First-principles data

Ba<sub>3</sub>Si<sub>4</sub>Se in I4/mcm was studied in r²SCAN, where its volume equals 30.7 Å³ per atom.

Hydrogen in an interstitial position in SrCa<sub>2</sub>SnTe<sub>4</sub> in I4/mmm was studied in the study of a defect (r2SCAN, against HSE06's band edges), where its defect's formation energy in mid-gap, under the growth that favours it equals 1.78 eV.

BaNiSnSe<sub>2</sub>S<sub>2</sub> in P4/nbm was studied in r²SCAN, where its volume equals 28.8 Å³ per atom.

ordered Ba<sub>0.75</sub>Ca<sub>0.25</sub>O in R-3m was studied in HSE06, where its calculated band gap equals 3.52 eV.

Within r2SCAN+rVV10, the Ag<sub>4</sub>Hg<sub>3</sub>Sn<sub>2</sub>Se<sub>9</sub>(1-10) surface in P1 (remark: may be polar) is found to have a surface energy of 0.40 J/m².

Within r²SCAN, the Cu2PtSiSe4(001) surface in I-42m, tetragonal (remark: on (001), next to Cu and Pt) is found to have a barrier to splitting gaseous H2 in r2SCAN of 0.4 eV and a transition-state energy for splitting H2 in r2SCAN of 0.40 eV.

Within r2SCAN+rVV10, Cs<sub>2</sub>MnSe<sub>2</sub> in Ibam is found to have a largest atomic moment of 4.19 μB, a magnetisation of 0.00 T and a lead of parallel spins over the best other order of -133 meV per magnetic atom.

Within a learned potential, on a structure that the potential relaxed and DFT didn't, Sc<sub>3</sub>Ti<sub>2</sub>Pt<sub>3</sub> in P6<sub>3</sub>/mcm is found to have a volume by a learned potential, on a structure that it relaxed and DFT didn't of 17.77 Å³ per atom, a formation energy by a learned potential, on a structure that it relaxed and DFT didn't of -0.975 eV per atom and an energy above rivals by a learned potential, on a structure that it relaxed and DFT didn't of 11 meV per atom.